Calculated properties

initially unpassivated ruthenium (10-10) surface with oxygen adsorbed to an areal density of 13.1 atoms/nm² (0.92 nm² cell) was studied in r2SCAN+rVV10 (remark: from a provisional projection; r2SCAN+rVV10's magnetism here may be an artefact), where its initial mean ICOHP of intact Ru–Ru backbonds, surface Ru later bonded to 2 added O equals -1.60 eV and its avg. ICOHP (Ru–Ru back bonds, intact), after modification, surface Ru bound to 2 added O equals -1.26 eV.